K2CrOCl5 (Cm) by DFT-r2SCAN -> calculated band gap 1.17 eV